Compound & Space group & Method & Remark & ΔE_mix vs. Immm Ba₂NaO₃ and Immm Ba₂CuO₃ [meV atom⁻¹] \\
\hline
Ba₄NaCuO₆ & No. 12 & HSE & doubtful: the cell and its end members may not have kept one structure & -189.3 \\